{"formula": "bare TiN(100) surface", "case": "reaction [C2H6N]* + Mo(cht)(CO)3 → [C2H6N]Mo(cht)(CO)2* + CO (Mo(cht)(CO)3 = tricarbonyl(cycloheptatriene)molybdenum) at a full inhibitor layer of bis(dimethylamino)dimethylsilane (bound by SiMe2(NMe2)2 → SiC4H12N* + C2H6N*; 1.1 per nm²), less one molecule per cell,, 1.78 nm² periodic slab, gas held at 10 Pa", "xc": "transition-state theory on r2SCAN+rVV10", "remark": "not checked against measurements; a spectator ligand has slipped on or left its metal; an unconfirmed saddle; other bonds change too; with estimated vibrations", "log10 of the frequency factor for reaction of the adsorbed molecule in s⁻¹ at 250 °C": 13.1, "common logarithm of the forward reaction rate coefficient (per second, from the adsorbed state) at 250 °C": -15.7}
{"formula": "bare tungsten(110)", "case": "reaction Hf(NMe2)4 → Hf(NMe2)3* + NMe2* (Hf(NMe2)4 = tetrakis(dimethylamido)hafnium) at a full inhibitor layer of 1-octanethiol (bound by OctSH → C8H17S* + ½ H2; 6.1 per nm²), 1.48 nm² periodic slab, gas held at 10 Pa", "xc": "transition-state theory on r2SCAN+rVV10", "remark": "not checked against measurements; from a constrained structure, not a true saddle; the inhibitors move aside, over an unknown barrier; with estimated vibrations", "log10 of the frequency factor for reaction of the adsorbed molecule in s⁻¹ at 250 °C": 8.2, "common logarithm of the forward reaction rate coefficient (per second, from the adsorbed state) at 250 °C": -132.6}
{"formula": "bare Ru(0001)", "case": "reaction RuO4 → RuO3* + O* at a full inhibitor layer of butyltrihydroxysilane (bound by Si(nBu)(OH)3 → SiC4H11O3* + ½ H2; 5.1 per nm²), less one molecule per cell,, 1.57 nm² cell, gas at 10 Pa", "xc": "transition-state theory on r2SCAN+rVV10", "remark": "not checked against measurements; from a constrained structure, not a true saddle; the adsorbed precursor is ionized, so this holds only at about one per cell; the reference layer relaxed to a lower form; the top may be a constrained point on the way into the layer; with estimated vibrations", "log10 of the frequency factor for reaction of the adsorbed molecule in s⁻¹ at 250 °C": 12.1, "common logarithm of the forward reaction rate coefficient (per second, from the adsorbed state) at 250 °C": 5.0}
{"formula": "bare Cu(111)", "case": "reaction Ru(tmm)(CO)3 → Ru(tmm)(CO)2* + CO* (Ru(tmm)(CO)3 = tricarbonyl(trimethylenemethane)ruthenium) at a full inhibitor layer of hexanethiol (bound by HexSH → C6H13S* + ½ H2; 6.1 per nm²), 1.48 nm² cell, gas at 10 Pa", "xc": "transition-state theory on r2SCAN+rVV10", "remark": "not checked against measurements; a surface atom is drawn up, over an unknown barrier; from a constrained structure, not a true saddle; with estimated vibrations", "log10 of the frequency factor for reaction of the adsorbed molecule in s⁻¹ at 250 °C": 12.6, "common logarithm of the forward reaction rate coefficient (per second, from the adsorbed state) at 250 °C": -70.0}